Sc₄Co₂RuGa (R3̄m) by r²SCAN => size of the Ru NMR quadrupolar coupling CQ 35.4 MHz, frequency of the uppermost Ru NQR line 10.5 MHz, Vzz(Ga) 1.02 ×10²¹ V/m², asymmetry parameter of the electric field gradient at Ga 0.77, size of the Ga NMR quadrupolar coupling CQ 4.21 MHz, frequency of the uppermost Ga NQR line 2.30 MHz
TlBa2CuHgO5 (I4mm) by r2SCAN+U => plasma frequency 1.90 eV, Fermi velocity vF (rms) 3.92 ×10⁵ m/s, product of resistivity and mean free path 58.7 ×10⁻¹⁶ Ω m², ħω_p,min 0.04 eV, maximum Drude plasma frequency 2.32 eV, electrical resistivity times electron mean free path (ρ·λ) for transport along the best axis 39.1 ×10⁻¹⁶ Ω m²
Cs2RuCl6 (Fm-3m) by r2SCAN+rVV10 => shortest Ru–Cl bond length 2.34 angstrom, shortest Cs–Cl bond length 3.58 angstrom
KTP-type KCr(PO₄)F by r2SCAN+U shifted to the HSE06 gap => RI at 589 nm (along a) 1.66, refractive index along the b axis at 589 nm 1.66, refractive index n in the crystallographic c direction at λ = 589 nm 1.67
Dy₅Co₂B₆ (R3̄m) by r²SCAN => atomic volume 14.9 A^3/atom
FeTaMoO₆ (P4₂nm) by r2SCAN+U shifted to the HSE06 gap => ordinary index no at 589 nm (E ⊥ c) 2.82, refractive index n in the crystallographic c direction at λ = 589 nm 2.67
Ca₂Sc₂Sn₂O (I4/mmm) by r²SCAN (remark: metallic, and in good metals electrons carry most of the heat) => B/G 1.49, vl 5.30 km s⁻¹, transverse sound velocity 3.15 km s⁻¹, average acoustic velocity 3.49 km s⁻¹, Debye temperature θD 365 K, lower limit of lattice thermal conductivity 0.80 W m⁻¹ K⁻¹
BaBi4O6Br2 (I4/mmm) by r2SCAN+rVV10 => atomic volume 19.6 A^3/atom
NaEuPt₂P₂ (P6₃/mmc) by r²SCAN => Eu spin moment magnitude (with SOC) 6.62 μB, net spin magnetic moment including spin–orbit interaction 6.65 μB per formula unit
K₂Mn(SeO₃)₂ (R3̄m) by HSE => calculated smallest direct gap 4.95 eV
FrNbSe₃ (P6₃mc) by r2SCAN+rVV10 => energy above the hull (EAH) 0.0 meV/atom, ρ 5.89 g/cm^3, formation enthalpy with spin-orbit coupling -1.135 eV atom⁻¹
Ti₅Cu (Cmmm) by r²SCAN => formation energy 0.02 eV atom⁻¹
CsCuScS₃ (Cmcm) by HSE => calculated smallest direct gap 0.74 eV
Pb3GeBr6Cl2 (C2/m) by r2SCAN+rVV10 => VB1–VB2 splitting 0.50 eV
Hf2ZrSn (P4/mmm) by r²SCAN => plasma frequency 3.73 eV, Fermi velocity vF (rms) 3.80 ×10⁵ m/s, product of resistivity and mean free path 14.4 ×10⁻¹⁶ Ω m², ħω_p,min 3.60 eV, maximum Drude plasma frequency 3.79 eV, electrical resistivity times electron mean free path (ρ·λ) for transport along the best axis 14.3 ×10⁻¹⁶ Ω m²
CH₈BeF₄LiNO (P2₁/c) by r2SCAN+rVV10 => electron effective mass me* along the b direction 0.64 m_e, electron m* at 20° relative to [101̄] 0.95 m_e, electron m* at 8° relative to [101] 2.5 m_e
C₁₄H₂₀N₂S₂ (P2₁/c) by r2SCAN+rVV10 => size of the S NMR quadrupolar coupling CQ 25.7 MHz, frequency of the uppermost S NQR line 13.2 MHz
Hf₃Ir₂Au₃ (P6̄2m) by r²SCAN => Bader volume averaged over Hf sites 12.6 Å3, Bader volume averaged over Ir sites 21.3 Å3, Bader volume averaged over Au sites 21.9 Å3
BaPb(SO₄)₂ (Pmc2₁) by HSE => calculated VBM–CBM gap 6.08 eV
ordered Cs₀.₂₅K₀.₇₅I (P2/c) by r2SCAN+rVV10 => shortest K–I bond length 3.44 angstrom, shortest Cs–I bond length 3.72 angstrom
nickel chlorostannate (P3̄1c) by r2SCAN+U+rVV10 => E(VB) − E(VB−1) in the spin channel of the valence-band maximum 0.00 eV
La₈AgZn₂ (C2/m) by r²SCAN => average partial charge on lanthanum by Bader partitioning 0.62 e, average partial charge on silver by Bader partitioning -1.72 e, average partial charge on zinc by Bader partitioning -1.61 e
CuPtO2 (Pmmm) by r²SCAN => DOS at EF with SOC 0.36 per eV per atom, cohesive energy including spin-orbit coupling 4.29 eV atom⁻¹
LaFe₄Al₈ (I4/mmm) by r²SCAN => 3p orbital population per Al atom (occupied states) 2.3, occupied Al 3p band center relative to the Fermi level -3.71 eV